DFT results

Task: estimate the LDA result for the (11-20) facet of wurtzite CuCl (5.6 Å thin film).
Answer: IP 5.60 eV

Task: estimate the PBE result for the (11-20) facet of rhombohedral SrCa3O4 [R-3m] (8.6 Å thin film).
Answer: IP 3.30 eV

Q: What does PBE give for the (11-20) facet of wurtzite GaAs [P63mc] (8.1 Å thin film)?
A: The IP is 5.20 eV.
Experimentally, GaAs (F-43m) has an ionisation energy of 5.5 eV (photoemission threshold).

Q: What does HSE06@PBE give for the (11-20) facet of trigonal GaAlN2 [P3m1] (4.7 Å thin film)?
A: The IP is 6.32 eV.

Task: estimate the revTPSS result for the (11-20) facet of rhombohedral AsP [R3m] (9.1 Å thin film).
Answer: IP 4.98 eV

Task: estimate the PBE result for the (11-20) facet of rhombohedral Zn5SSe2Te2 [R3m] (8.3 Å thin film).
Answer: IP 5.51 eV

Q: What does r2SCAN give for the (11-20) facet of α-GeTe [R3m] (16.9 Å thin film)?
A: The IP is 4.91 eV.

Task: estimate the PBE+D3(BJ) result for the (11-20) facet of trigonal Mg2SSe [P3m1] (4.1 Å thin film).
Answer: IP 6.22 eV

Task: estimate the LDA result for the (10-10) facet of hexagonal ZrSiC2 [P63mc] (5.7 Å thin film).
Answer: IP 3.31 eV

Task: estimate the WC result for the (11-20) facet of rhombohedral KBiS2 [R-3m] (4.2 Å thin film).
Answer: IP 4.45 eV

Q: What does PW91 give for the (11-20) facet of rhombohedral InAlSe3 [R3c] (10.0 Å thin film)?
A: The IP is 5.73 eV.

Q: What does r2SCAN give for a 2D slab of Al2SeS?
A: The IP is 6.31 eV.

Q: What does PBEsol give for the (110) facet of tetragonal Mg4ZnO5 [I4/mmm] (4.2 Å thin film)?
A: The IP is 4.89 eV.

Q: What does HSE06@PBE give for a sheet of Sn2S3Se [Pm] (2 layers)?
A: The IP is 6.72 eV.

Task: estimate the PBEsol result for the (11-20) facet of rhombohedral InGaZnO4 [R3m] (6.6 Å thin film).
Answer: IP 6.38 eV

Task: estimate the r2SCAN result for a 2D slab of monoclinic SbBr3 [C2/m] (thickness 1 layer).
Answer: IP 6.90 eV

Q: What does HSE03 give for a 2D slab of monoclinic SnGeS2Se2 [P2/m] (3L)?
A: The IP is 6.13 eV.

Task: estimate the HSE06@PBE result for a 2D slab of monoclinic SnSSe [Pm] (2L) (remark: doubtful).
Answer: IP 6.37 eV

Q: What does PBEsol give for the (110) facet of AlSb (13.1 Å thin film)?
A: The IP is 4.85 eV.
In the lab, it shows an ionisation energy of 5.22 eV (single crystal, (110) face, 2e+17 carriers per cm³, 300 K, p-type, photoemission threshold).

Task: estimate the LDA result for the (010) facet of orthorhombic Cd2SnO4 [Pbam] (5.0 Å thin film).
Answer: IP 5.95 eV

Q: What does PBEsol give for the (111) surface of vacancy-ordered double perovskite Rb2TiCl6 [Fm-3m] (22.8 Å film)?
A: The IP is 6.62 eV.

Q: What does PBEsol give for the (110) facet of chalcopyrite CuInS2 [I-42d] (3.9 Å thin film)?
A: The IP is 5.42 eV.
In experiments on CuInS2 (I-42d), the ionisation energy is 5.05 eV.

Q: What does HSE06@PBE give for the (010) facet of orthorhombic GeSi2 [Imma] (H-capped slab of thickness 17.5 Å)?
A: The IP is 4.74 eV.

Task: estimate the PBEsol result for a slab cut parallel to the (010) plane of CdHgZnTe3 (t_film ≈ 9 Å, surface ∥ parent {100}_tet, S replacing the outermost Te).
Answer: IP 5.55 eV

Task: estimate the PBEsol result for the (110) surface of InAlSb2 [I-42d] (4.5 Å film).
Answer: IP 4.99 eV

Task: estimate the PBE result for a 2D slab of Ga8Se5S3 (remark: doubtful).
Answer: IP 5.92 eV

Task: estimate the PBEsol result for the (001) surface of orthorhombic NaTaO3 [Pnma] (8.2 Å film).
Answer: IP 6.21 eV

Task: estimate the PBE+D3(BJ) result for a 2D slab of orthorhombic V2O5 [Pmmn] (thickness 1 layer).
Answer: IP 8.85 eV

Task: estimate the PBEsol result for the (001) surface of CsI [Fm-3m] (7.6 Å film).
Answer: IP 5.48 eV
In the lab, CsI (Pm-3m) shows an ionisation energy of 6.45 eV (photoelectric threshold).

Task: estimate the rev-vdW-DF2 result for a neutral Mo-on-W antisite (Mo_W) in a sheet of WMo2S6 (36-atom supercell).
Answer: IP 6.06 eV

Q: What does r²SCAN+D3(BJ) give for the (11-20) facet of CuPt-ordered In2AsSb (4.5 Å thin film)?
A: The IP is 5.17 eV.

Q: What does RPBE give for the (110) facet of cubic BSb (3.7 Å thin film)?
A: The IP is 4.71 eV.